DFT results

| Compound | Space group | System | Method | Total energy with respect to the P3̄m1 configuration with 50% unlike-atom pairs [meV per atom] |
|---|---|---|---|---|
| InSnCu2 | P-3m1 | P-3m1 order with 75% unlike pairs | PET-OMat-S (machine-learned potential) | -4.285 |